First-principles data

Within r²SCAN with the coupling to phonons, Y3CS in C2 (spin-orbit: if heavy) is found to have a Sommerfeld coefficient γ (r2SCAN, SOC-corrected where applicable) of 5.88 mJ/(mol K²).
Within r²SCAN+U, RbKNi4Co2O12 (001) in C2/m, No. 12 (non-spin-polarized) is found to have a VBM depth below vacuum of 3.23 eV.
Sb2Te3 in Pnma (carriers: electrons) was studied in HSE06, where its HSE06 conduction-band effective mass in the light-mass direction equals 0.15 mₑ, its maximum eigenvalue of the electron effective mass tensor at the HSE06 level equals 2.15 mₑ, its assured HSE06 electron DOS effective mass equals 0.48 mₑ, its HSE06 Fermi surface complexity factor for electrons equals 9.5, its assured electron complexity factor (HSE06) equals 2.6 and its minimum vertical separation between the two lowest conduction bands near the CBM (HSE06) equals 0.00 eV.
Within r²SCAN+rVV10, BaPr3Cu4 in P-6m2, No. 187 is found to have a ΔHf of -0.10 eV atom⁻¹.
Cu2MgSnS4 in I-42m, No. 121 was studied in r2SCAN, where its κL along the highest-κ direction at 300 K (r2SCAN, BTE) equals 6.01 W/(m·K).
Within r2SCAN, ZrNiBeB in Cmcm, No. 63 is found to have a total magnetic moment per atom of 0.00 μ_B/atom.
Within r²SCAN+U, MgMnF4 in P21/c, No. 14 is found to have a total magnetic moment per atom of 0.00 μ_B/atom.
Al6WO12 in P1, No. 1 was studied in HSE06, where its computed minimum direct band gap equals 4.33 eV, its computed electronic band gap Eg with SOC included equals 4.21 eV, its crystallographic density Dx equals 5.07 g/cc and its energy relative to competing phases equals 87 meV per atom.
Within r2SCAN, ScZrN2 in P4/mmm, No. 123 (spin-orbit: if heavy) is found to have a ρ(300 K) for 8 nm × 8 nm wire (r2SCAN, SOC-corrected where applicable) of 26.9 μΩ-cm.
Within MPB, on r²SCAN with the gap of HSE06, Pb4Hf3TiO12 in Pc, No. 7 is found to have a minimum waveguide pitch (two guides, λ = 532 nm) of 659 nm.
Within r²SCAN+rVV10, for the best-conducting or the mean polarisation, NiAs-type ScTe in P63/mmc (wavelength: 633, thickness: 10) (remark: above a zero of ε1 at 2.02 eV that is too damped to count) is found to have a ħω_p of the lowest plasmon (most conductive polarisation or polarisation average) of 7.66 eV.
SiO2 in C2/m, No. 12 was studied in r²SCAN+U+rVV10, where its ΔHf equals -3.05 eV atom⁻¹. As measured, SiO2 (phase not stated) has a formation enthalpy of -910.9 kJ/mol (298 K).